{"compound": "LaPtAl2Ge", "space_group": "I4mm, #107", "method": "r2SCAN meta-GGA", "average Bader volume per La atom [Å3]": 21.9, "average Bader volume per Pt atom [Å3]": 34.5, "average Bader volume per Al atom [Å3]": 8.8, "average Bader volume per Ge atom [Å3]": 26.1}
{"compound": "TiPt5Ga", "space_group": "P4/mmm, #123", "method": "r2SCAN meta-GGA", "average Bader volume per Ti atom [Å3]": 8.7, "average Bader volume per Pt atom [Å3]": 18.1, "average Bader volume per Ga atom [Å3]": 10.4}
{"compound": "NaUI4Br2", "space_group": "C2, #5", "method": "r²SCAN+U", "average Bader volume per Na atom [Å3]": 10.5, "average Bader volume per U atom [Å3]": 20.0, "average Bader volume per I atom [Å3]": 52.6, "average Bader volume per Br atom [Å3]": 43.6}
{"compound": "V2CSe2", "space_group": "P-3m1, #164", "method": "r²SCAN+rVV10", "average Bader volume per V atom [Å3]": 8.3, "average Bader volume per C atom [Å3]": 11.4, "average Bader volume per Se atom [Å3]": 23.2}